DFT results

Calculations on cleavage through a sheet of interstitial C in the (10-10) plane of TaN (space group P-6m2) (WC-type structure, 2.95 C per nm² or 1 per 4 primitive cells of the plane, neutral cell, cut between atomic planes 1.70 Å apart, with N outermost on one side and Ta on the other) with PBEsol on rescaled r2SCAN geometries (remark: not checked against measurements; may be of another magnetic state) yield a change in the rigid work of separation per C atom (from the pure crystal's) of -2.67 eV, a peak traction (in rigid separation, estimated at r2SCAN's peak opening) of 59.9 GPa and a relative change in the peak traction (from the pure crystal's, estimated at r2SCAN's peak opening) of -4.9 %.